First-principles data

EuF<sub>2</sub> (europium difluoride) in Fm-3m, No. 225; HSE06+D3; c<sub>33</sub>: 124 GPa; c<sub>44</sub>: 30.9 GPa; c<sub>66</sub>: 30.9 GPa [measured: C44 = 29.91 GPa (single crystal)]